formula, symmetry, method, remark, energy of mixing from Ru4GeSn3 and Os4GeSn3 in the R3 structure [meV/atom]
OsRu3GeSn3, P1, SCAN, doubtful: it includes the strain energy of another functional's geometry, -6.519